1. extra Ge atom in OSG (SiCOH) in which one quarter of the bridges are CH₂, cell average, taking the minimum-energy configuration from each cell: DFT-r2SCAN (remark: not checked against measurements; the glass is a bond-switching model) (2+/+) CTL above the VBM 0.95 eV, (+/0) CTL above the VBM 1.44 eV
2. amorphous GaZnO_x (Ga/Zn = 2/1), Ga atom (bonded to 4 O; 3.82 Å from the defect) at an O vacancy (charge 0; the missing O was bonded to 2 Ga and 1 Zn; nearest metals Zn at 1.3 Å, Ga at 1.6 Å, Ga at 2.8 Å, Ga at 3.2 Å and Ga at 3.5 Å): DFT-r2SCAN (remark: not checked against measurements; a learned potential made the glass; includes a lasting rearrangement of the glass; with the core hole its sign may differ) initial-state Ga 1s binding energy relative to the average for gallium in the defect-free film 0.41 eV, initial-state Ga 1s core-level shift (CLS) from the same atom's binding energy in the pristine structure 0.01 eV